Task: estimate the transition-state theory on optB88-vdW//r2SCAN+rVV10 result for the reaction N-H* + Hf(MeCp)2Me(OMe) → N-Hf(MeCp)2(OMe)* + CH4 (Hf(MeCp)2Me(OMe) = methoxo(methyl)bis(methylcyclopentadienyl)hafnium) at a full inhibitor layer of acetylacetone (enol) (bound by Hacac + NH2* → C5H7O2* + NH3; 3.4 per nm²) on non-crystalline Si3N4 with 4.3 surface NH2 and 4.3 surface NH per square nanometer (1.16 nm² cell, gas at 10 Pa) (remark: not checked against measurements; from a constrained structure, not a true saddle; its edge-sharing tetrahedra may be unusually reactive; one patch of a glass that a learned potential made; the final products' energy is unknown; the slab has a lower form; with estimated vibrations).
Answer: base-10 logarithm of the per-site net rate in s⁻¹ at 150 °C, assuming no competing reactions -85.4, base-10 logarithm of the per-site net rate in s⁻¹ at 250 °C, assuming no competing reactions -70.0 and base-10 logarithm of the per-site net rate in s⁻¹ at 350 °C, assuming no competing reactions -59.5

Task: estimate the transition-state theory on r2SCAN+rVV10 result for the reaction HfI4 → HfI3* + I* (opening one of the surface's Si-Si bonds) on Si(100) (2×1) reconstructed surface with every dimer atom capped by one H (1.18 nm² cell, gas at 10 Pa) (remark: this method missed its lab check on sticking probabilities; a lower path may exist; the product can fall back, so it assumes a further step that takes 1 s; with estimated vibrations).
Answer: base-10 logarithm of the per-site net rate in s⁻¹ at 150 °C, assuming no competing reactions -35.8, base-10 logarithm of the per-site net rate in s⁻¹ at 250 °C, assuming no competing reactions -31.8, base-10 logarithm of the per-site net rate in s⁻¹ at 350 °C, assuming no competing reactions -29.0 and base-10 logarithm of the per-site net rate in s⁻¹ at 450 °C, assuming no competing reactions -27.0